With r²SCAN, we obtain for Ca2PtAu3Al4 (space group P-4m2) an EFG Vzz (Pt) of 5.56 ×10²¹ V/m² and an electric field gradient asymmetry η at the platinum nucleus of 0.00. Calculations on RbMgAuSe2 (space group Cmme) with r2SCAN+rVV10 yield an EFG Vzz (Au) of -47.4 ×10²¹ V/m², an electric field gradient asymmetry η at the gold nucleus of 0.53, an unsigned quadrupole coupling constant (QCC) of Au of 627 MHz and a position of the highest-frequency peak in the gold NQR spectrum of 328 MHz. With r²SCAN, we obtain for PbAlIrO6 (space group P-31c) an EFG Vzz (Ir) of 12.2 ×10²¹ V/m², an electric field gradient asymmetry η at the iridium nucleus of 0.00, an unsigned quadrupole coupling constant (QCC) of Ir of 240 MHz and a position of the highest-frequency peak in the iridium NQR spectrum of 120 MHz. Calculations on BaSrNiRh (space group R3m) with r2SCAN+rVV10 yield an EFG Vzz (Rh) of 0.31 ×10²¹ V/m² and an electric field gradient asymmetry η at the rhodium nucleus of 0.00. With r²SCAN, we obtain for LaMgIr2Ge2 (space group P-3m1) an EFG Vzz (Ir) of 21.3 ×10²¹ V/m², an electric field gradient asymmetry η at the iridium nucleus of 0.00, an unsigned quadrupole coupling constant (QCC) of Ir of 420 MHz and a position of the highest-frequency peak in the iridium NQR spectrum of 210 MHz. With r²SCAN, we obtain for SrHg2In2 (space group I4/mmm) an EFG Vzz (Hg) of -9.38 ×10²¹ V/m² and an electric field gradient asymmetry η at the mercury nucleus of 0.00. Calculations on LaAuBi (space group C2/m) with r2SCAN+rVV10 yield an EFG Vzz (Au) of 19.7 ×10²¹ V/m² and an electric field gradient asymmetry η at the gold nucleus of 0.23. With r²SCAN, we obtain for PtAuZn2 (space group P4/mmm) an EFG Vzz (Pt) of 14.4 ×10²¹ V/m², an electric field gradient asymmetry η at the platinum nucleus of 0.00, an EFG Vzz (Au) of 10.5 ×10²¹ V/m², an electric field gradient asymmetry η at the gold nucleus of 0.00, an unsigned quadrupole coupling constant (QCC) of Au of 139 MHz and a position of the highest-frequency peak in the gold NQR spectrum of 69.4 MHz. With r²SCAN, we obtain for LaRhIr2B2 (space group Cmmm) an EFG Vzz (Ir) of -12.7 ×10²¹ V/m², an electric field gradient asymmetry η at the iridium nucleus of 0.88, an unsigned quadrupole coupling constant (QCC) of Ir of 251 MHz, a position of the highest-frequency peak in the iridium NQR spectrum of 141 MHz and an EFG Vzz (B) of -0.17 ×10²¹ V/m². With r²SCAN, we obtain for NdAuSn (space group P6_3mc) an EFG Vzz (Au) of 8.42 ×10²¹ V/m², an electric field gradient asymmetry η at the gold nucleus of 0.00, an unsigned quadrupole coupling constant (QCC) of Au of 111 MHz and a position of the highest-frequency peak in the gold NQR spectrum of 55.7 MHz. Calculations on Ca2CoIrO6 (space group P-1) with r2SCAN+U yield an EFG Vzz (Ir) of 2.73 ×10²¹ V/m², an electric field gradient asymmetry η at the iridium nucleus of 0.47, an unsigned quadrupole coupling constant (QCC) of Ir of 53.8 MHz and a position of the highest-frequency peak in the iridium NQR spectrum of 27.9 MHz. With r²SCAN, we obtain for IrAl5 (space group I4/mcm) an EFG Vzz (Ir) of 4.81 ×10²¹ V/m², an electric field gradient asymmetry η at the iridium nucleus of 0.00, an unsigned quadrupole coupling constant (QCC) of Ir of 94.8 MHz and a position of the highest-frequency peak in the iridium NQR spectrum of 47.4 MHz.